Calculated properties

[r²SCAN] Sr12Zn5In (Immm): principal EFG component V_zz at the In site = -3.76 ×10²¹ V/m², EFG asymmetry parameter η at the In site = 0.77, magnitude of C_Q(In) = 70.3 MHz, maximum indium nuclear quadrupole resonance (NQR) frequency = 11.1 MHz
[r2SCAN+rVV10] Au1 Cs1 Po1 (Pmma): principal EFG component V_zz at the Au site = -38.6 ×10²¹ V/m², EFG asymmetry parameter η at the Au site = 0.50
[r²SCAN] Ge5 Ir2 (C2/c): principal EFG component V_zz at the Ir site = 18.5 ×10²¹ V/m², EFG asymmetry parameter η at the Ir site = 0.60, magnitude of C_Q(Ir) = 365 MHz, maximum iridium nuclear quadrupole resonance (NQR) frequency = 193 MHz
[r²SCAN] Au1 Ca3 Ni8 (R3m): principal EFG component V_zz at the Au site = -0.39 ×10²¹ V/m², EFG asymmetry parameter η at the Au site = 0.00, magnitude of C_Q(Au) = 5.16 MHz, maximum gold nuclear quadrupole resonance (NQR) frequency = 2.58 MHz
[r²SCAN] HfPd6Au5 (Cmmm): principal EFG component V_zz at the Hf site = -2.02 ×10²¹ V/m²
[r²SCAN] L12 UIr3: principal EFG component V_zz at the Ir site = -8.61 ×10²¹ V/m², EFG asymmetry parameter η at the Ir site = 0.00, magnitude of C_Q(Ir) = 170 MHz, maximum iridium nuclear quadrupole resonance (NQR) frequency = 85.0 MHz
[r²SCAN] FeNi2Au (I4/mmm): principal EFG component V_zz at the Au site = -3.82 ×10²¹ V/m², EFG asymmetry parameter η at the Au site = 0.00, magnitude of C_Q(Au) = 50.5 MHz, maximum gold nuclear quadrupole resonance (NQR) frequency = 25.3 MHz
[r²SCAN] Ir1 Pt1 Rh2 (P4/mmm): principal EFG component V_zz at the Ir site = -2.10 ×10²¹ V/m², EFG asymmetry parameter η at the Ir site = 0.00, magnitude of C_Q(Ir) = 41.5 MHz, maximum iridium nuclear quadrupole resonance (NQR) frequency = 20.7 MHz, principal EFG component V_zz at the Pt site = 2.49 ×10²¹ V/m², EFG asymmetry parameter η at the Pt site = 0.00
[r²SCAN] Sr2CaAu (Pnma): principal EFG component V_zz at the Au site = -13.1 ×10²¹ V/m², EFG asymmetry parameter η at the Au site = 0.76, magnitude of C_Q(Au) = 173 MHz, maximum gold nuclear quadrupole resonance (NQR) frequency = 94.5 MHz
[r²SCAN] La4 Ni1 (I4/m): principal EFG component V_zz at the La site = 5.72 ×10²¹ V/m², EFG asymmetry parameter η at the La site = 0.38, magnitude of C_Q(La) = 28.5 MHz, maximum lanthanum nuclear quadrupole resonance (NQR) frequency = 6.02 MHz, principal EFG component V_zz at the Ni site = 1.17 ×10²¹ V/m², magnitude of C_Q(Ni) = 4.58 MHz
[r²SCAN] KSr2IrH8 (P-3m1): principal EFG component V_zz at the Ir site = -1.52 ×10²¹ V/m², EFG asymmetry parameter η at the Ir site = 0.00, magnitude of C_Q(Ir) = 30.1 MHz, maximum iridium nuclear quadrupole resonance (NQR) frequency = 15.0 MHz
[r2SCAN+rVV10] Ba2AuUS5 (Cmc21): principal EFG component V_zz at the Au site = 30.1 ×10²¹ V/m², EFG asymmetry parameter η at the Au site = 0.77, magnitude of C_Q(Au) = 399 MHz, maximum gold nuclear quadrupole resonance (NQR) frequency = 218 MHz
[r²SCAN] Hf1 Ir1 Ni1 Zn1 (I-4m2): principal EFG component V_zz at the Hf site = -3.42 ×10²¹ V/m², magnitude of C_Q(Hf) = 278 MHz, maximum hafnium nuclear quadrupole resonance (NQR) frequency = 59.7 MHz
[r²SCAN] Ir3 Rh3 V2 (P-6m2): principal EFG component V_zz at the Ir site = 6.47 ×10²¹ V/m², EFG asymmetry parameter η at the Ir site = 0.05, magnitude of C_Q(Ir) = 128 MHz, maximum iridium nuclear quadrupole resonance (NQR) frequency = 63.9 MHz
[r²SCAN] Hg1 P1 Pt5 (P4/mmm): principal EFG component V_zz at the Hg site = 5.56 ×10²¹ V/m², EFG asymmetry parameter η at the Hg site = 0.00, magnitude of C_Q(Hg) = 52.1 MHz, maximum mercury nuclear quadrupole resonance (NQR) frequency = 26.0 MHz
[r²SCAN] Y3RhPtIn3Ge (P-6): principal EFG component V_zz at the Pt site = 32.9 ×10²¹ V/m², EFG asymmetry parameter η at the Pt site = 0.00
[r²SCAN] Al2 Hf6 Pt1 (P-62m): principal EFG component V_zz at the Pt site = 52.1 ×10²¹ V/m², EFG asymmetry parameter η at the Pt site = 0.00
[r²SCAN] BaPt2Zn3 (Cmcm): principal EFG component V_zz at the Pt site = -26.0 ×10²¹ V/m², EFG asymmetry parameter η at the Pt site = 0.29
[r²SCAN] Ca3 Ga2 Pt2 (Pbcm): principal EFG component V_zz at the Pt site = 31.5 ×10²¹ V/m², EFG asymmetry parameter η at the Pt site = 0.60
[r²SCAN] Au3 C6 K1 N6 Ni1 (P312): principal EFG component V_zz at the C site = -5.79 ×10²¹ V/m²
[r2SCAN+U+rVV10] Au1 Cl6 Tl1 V1 (P1): principal EFG component V_zz at the Au site = -36.3 ×10²¹ V/m², EFG asymmetry parameter η at the Au site = 0.30, magnitude of C_Q(Au) = 480 MHz, maximum gold nuclear quadrupole resonance (NQR) frequency = 243 MHz
[r2SCAN+rVV10] Cl6 H5 Ir1 O2 (C2/c): principal EFG component V_zz at the Ir site = 26.4 ×10²¹ V/m², EFG asymmetry parameter η at the Ir site = 0.67, magnitude of C_Q(Ir) = 521 MHz, maximum iridium nuclear quadrupole resonance (NQR) frequency = 279 MHz
[r2SCAN+rVV10] Cl4 F2 Os1 (P-1): principal EFG component V_zz at the Os site = 4.37 ×10²¹ V/m², EFG asymmetry parameter η at the Os site = 0.35, magnitude of C_Q(Os) = 90.8 MHz, maximum osmium nuclear quadrupole resonance (NQR) frequency = 46.3 MHz
[r²SCAN] Ac1 Ge2 Ir3 (P6/mmm): principal EFG component V_zz at the Ir site = -8.28 ×10²¹ V/m², EFG asymmetry parameter η at the Ir site = 0.65, magnitude of C_Q(Ir) = 163 MHz, maximum iridium nuclear quadrupole resonance (NQR) frequency = 87.2 MHz
[r2SCAN+rVV10] AuS2Cl2 (P-1): principal EFG component V_zz at the Au site = -12.6 ×10²¹ V/m², EFG asymmetry parameter η at the Au site = 0.68, magnitude of C_Q(Au) = 167 MHz, maximum gold nuclear quadrupole resonance (NQR) frequency = 89.8 MHz
[r²SCAN] Ni7PtSi8 (P-1): principal EFG component V_zz at the Pt site = 8.78 ×10²¹ V/m², EFG asymmetry parameter η at the Pt site = 0.22
[r²SCAN] B1 Ba1 Ir2 P1 (I4mm): principal EFG component V_zz at the Ir site = 15.2 ×10²¹ V/m², EFG asymmetry parameter η at the Ir site = 0.80
[r²SCAN] Co2 Hf1 Ir2 Ti1 Zn2 (P-4m2): principal EFG component V_zz at the Ir site = -1.23 ×10²¹ V/m², EFG asymmetry parameter η at the Ir site = 0.47, magnitude of C_Q(Ir) = 24.3 MHz, maximum iridium nuclear quadrupole resonance (NQR) frequency = 12.6 MHz
[r²SCAN] Pd1 Pt1 Tc6 (P-6m2): principal EFG component V_zz at the Pt site = -3.05 ×10²¹ V/m², EFG asymmetry parameter η at the Pt site = 0.00
[r²SCAN] Au2 Sc5 (Ibam): principal EFG component V_zz at the Au site = 15.5 ×10²¹ V/m², EFG asymmetry parameter η at the Au site = 0.62, magnitude of C_Q(Au) = 205 MHz, maximum gold nuclear quadrupole resonance (NQR) frequency = 109 MHz
[r²SCAN] Au1 Hf2 Pt3 (P4mm): principal EFG component V_zz at the Au site = -18.6 ×10²¹ V/m², EFG asymmetry parameter η at the Au site = 0.00, magnitude of C_Q(Au) = 246 MHz, maximum gold nuclear quadrupole resonance (NQR) frequency = 123 MHz
[r²SCAN] La2 Sn1 Zn1 (P21/m): principal EFG component V_zz at the Zn site = 3.00 ×10²¹ V/m², EFG asymmetry parameter η at the Zn site = 0.75, magnitude of C_Q(Zn) = 8.86 MHz, maximum zinc nuclear quadrupole resonance (NQR) frequency = 2.44 MHz, principal EFG component V_zz at the Sn site = 5.34 ×10²¹ V/m², EFG asymmetry parameter η at the Sn site = 0.75